DFT results

[r2SCAN+U] CsF4NbNiO2 [C2]: distance to the next valence band of its spin = 0.00 eV
[r2SCAN+U+rVV10] Cl6Mn2Sn [P-31m]: distance to the next valence band of its spin = 0.36 eV
[DFT-r2SCAN] IrK3O5 [P3121]: distance to the next valence band of its spin = 0.00 eV
[r2SCAN+U] AgCoO4Pa [Imma]: distance to the next valence band of its spin = 0.00 eV